{"formula": "orthorhombic ordered Rb0.5Li0.5Br", "sg": "Cmc2_1, no. 36", "xc": "DFT-r2SCAN", "energy of formation [eV per atom]": -1.87}
{"formula": "orthorhombic Pb2InNb3O10", "sg": "Pmc2_1, no. 26", "xc": "DFT-r2SCAN", "energy of formation [eV per atom]": -2.33}